Simulation summary

a free-standing (101) film of 3 cation layers cut from non-polar orthorhombic (Pbcn) ZrO2, indexed on a 5.0 × 5.6 × 5.2 Å cell, bare / r²SCAN+rVV10 (remark: not checked against measurements; the Pbcn crystal isn't quite a minimum; the film left that phase as it relaxed, and what it became depends on the search) / half the slab's total excess 2D stress along the 5.62 Å lattice vector (tensile positive): 0.51 N/m / half the slab's total excess 2D stress perpendicular to the 5.62 Å lattice vector (tensile positive): 4.92 N/m / magnitude of the excess shear force per unit length per face along the 5.62 Å cell edge: 0.08 N/m